Calculated properties

Compound, System, Functional, Remark, Result
aqueous [As(C6H4O2)(OH)4]⁻ + C6H6O2 ⇌ [As(C6H4O2)2(OH)2]⁻ + 2 H2O, "ligand, in any protonation state: catecholate", r2SCAN-D4/SMD//B3LYP-D4 with no outer waters, "not checked against measurements, and ωB97M-V/SMD's mean absolute error on binding constants is 9.3 log units", log Keq at 25 °C 6.3
ligand-exchange equilibrium [Hf(OH)4(H2O)2] + C7H6O3 ⇌ [Hf(C7H4O3)(OH)2(H2O)3] + H2O in water, "ligand, in any protonation state: salicylate", ωB97M-V/SMD//B3LYP-D4 with 12 explicit outer waters, "not checked against measurements, and ωB97M-V/SMD's mean absolute error on binding constants is 2.5 log units", log Keq at 25 °C 6.7; standard reaction Gibbs energy at 25 °C -38.5 kJ mol⁻¹
the aqueous equilibrium [Zr(C5H7O2)(OH)3(H2O)] + C5H8O2 ⇌ [Zr(C5H7O2)2(OH)2] + 2 H2O, "ligand, in any protonation state: acetylacetonate", PBE0-D3(BJ)/SMD//B3LYP-D4 with no outer waters, "not checked against measurements, and ωB97M-V/SMD's mean absolute error on binding constants is 9.3 log units", log Keq at 25 °C 6.9
complexation of aqueous Zr(OH)4(H2O)2 by C4H6O4 to form Zr(C4H4O4)(OH)2(H2O)2 plus 2 H2O, "ligand, in any protonation state: succinate", r2SCAN-D4/SMD//B3LYP-D4 with no outer waters, "not checked against measurements, and ωB97M-V/SMD's mean absolute error on binding constants is 9.3 log units", log Keq at 25 °C 6.3
the aqueous equilibrium [MoO(OH)4]⁻ + HF ⇌ [MoOF(OH)3(H2O)]⁻, -, r2SCAN-D4/SMD//B3LYP-D4 with 12 explicit outer waters, "not checked against measurements, and ωB97M-V/SMD's mean absolute error on binding constants is 2.5 log units", log Keq at 25 °C 2.0
the aqueous equilibrium [Hf(OH)2(H2O)6]²⁺ + C2H6O2 ⇌ [Hf(C2H5O2)(OH)(H2O)6]²⁺ + H2O, "ligand, in any protonation state: ethylene glycol", r2SCAN-D4/SMD//B3LYP-D4 with 12 explicit outer waters, "not checked against measurements, and ωB97M-V/SMD's mean absolute error on binding constants is 2.5 log units", log Keq at 25 °C 0.1
complexation of aqueous WO(OH)3(H2O)2 by C6H6O2 to form WO(C6H4O2)(OH)(H2O)2 plus 2 H2O, "ligand, in any protonation state: catecholate", LC-ωPBE-D3(BJ)/SMD//B3LYP-D4 with no outer waters, "not checked against measurements, and ωB97M-V/SMD's mean absolute error on binding constants is 9.3 log units", log Keq at 25 °C 6.0
aqueous equilibrium [Hf(OH)4(H2O)2] + C4H4O4 + H2O ⇌ [Hf(C4H2O4)(OH)2(H2O)5], "ligand, in any protonation state: maleate", ωB97M-V/C-PCM//B3LYP-D4 with no outer waters, "not checked against measurements, and ωB97M-V/SMD's mean absolute error on binding constants is 9.3 log units", log Keq at 25 °C 2.9
aqueous [B(OH)4]⁻ + C6H8O7 ⇌ [B(C6H5O7)(OH)]⁻ + 3 H2O, "ligand, in any protonation state: citrate", ωB97M-V/SMD//B3LYP-D4 with 12 explicit outer waters, "not checked against measurements, and ωB97M-V/SMD's mean absolute error on binding constants is 2.5 log units", log Keq at 25 °C 6.0; standard reaction Gibbs energy at 25 °C -34.4 kJ mol⁻¹
aqueous ligand substitution [Ge(H3SiO4)(OH)4]⁻ + H4SiO4 → [Ge(H3SiO4)2(OH)3]⁻ + H2O, "ligand, in any protonation state: silicate", r2SCAN-D4/SMD//B3LYP-D4 with no outer waters, "not checked against measurements, and ωB97M-V/SMD's mean absolute error on binding constants is 9.3 log units", log Keq at 25 °C 0.9
ligand-exchange equilibrium [NbO(C2O4)(OH)(H2O)2] + C2H2O4 ⇌ [NbO(C2HO4)(C2O4)(H2O)2] + H2O in water, "ligand, in any protonation state: oxalate", ωB97M-V/SMD//B3LYP-D4 with 12 explicit outer waters plus a DLPNO-CCSD(T) correction found without them, "not checked against measurements, and ωB97M-V/SMD's mean absolute error on binding constants is 2.5 log units", log Keq at 25 °C 0.6
the aqueous equilibrium [Ta(C2O4)(OH)4]⁻ + C2H2O4 ⇌ [Ta(C2O4)2(OH)2(H2O)]⁻ + H2O, "ligand, in any protonation state: oxalate", PBE0-D3(BJ)/SMD//B3LYP-D4 with 12 explicit outer waters, "not checked against measurements, and ωB97M-V/SMD's mean absolute error on binding constants is 2.5 log units", log Keq at 25 °C 4.0
aqueous ligand substitution [Ge(OH)5]⁻ + C6H6O → [Ge(C6H5O)(OH)4]⁻ + H2O, "ligand, in any protonation state: phenolate", PBE0-D3(BJ)/SMD//B3LYP-D4 with no outer waters, "not checked against measurements, and ωB97M-V/SMD's mean absolute error on binding constants is 9.3 log units", log Keq at 25 °C 0.0
ligand-exchange equilibrium [Pt(OH)4(H2O)2] + C6H5N3 ⇌ [Pt(C6H5N3)(OH)4(H2O)] + H2O in water, "ligand, in any protonation state: benzotriazole", ωB97M-V/C-PCM//B3LYP-D4 with no outer waters, "not checked against measurements, and ωB97M-V/SMD's mean absolute error on binding constants is 9.3 log units", log Keq at 25 °C 7.5
ligand-exchange equilibrium [Hf(C5H7O2)(OH)3(H2O)] + C5H8O2 ⇌ [Hf(C5H7O2)2(OH)2(H2O)] + H2O in water, "ligand, in any protonation state: acetylacetonate", ωB97M-V/SMD//B3LYP-D4 with 12 explicit outer waters, "not checked against measurements, and ωB97M-V/SMD's mean absolute error on binding constants is 2.5 log units", log Keq at 25 °C 6.0; standard reaction Gibbs energy at 25 °C -34.2 kJ mol⁻¹
binding of C6H6O to [Ge(OH)4] in water to give [Ge(C6H5O)(OH)3(H2O)], "ligand, in any protonation state: phenolate", DLPNO-CCSD(T)/CBS//B3LYP-D4 plus ωB97M-V/SMD solvation with no outer waters, "not checked against measurements, and ωB97M-V/SMD's mean absolute error on binding constants is 9.3 log units", log Keq at 25 °C -8.1
[Hf(HPO4)(OH)4(H2O)]²⁻ + H3PO4 ⇌ [Hf(HPO4)(H2PO4)(OH)3(H2O)]²⁻ + H2O in water, "ligand, in any protonation state: phosphate", ωB97M-V/SMD//B3LYP-D4 with no outer waters, "not checked against measurements, and ωB97M-V/SMD's mean absolute error on binding constants is 9.3 log units", log Keq at 25 °C 14.2; standard reaction Gibbs energy at 25 °C -81.3 kJ mol⁻¹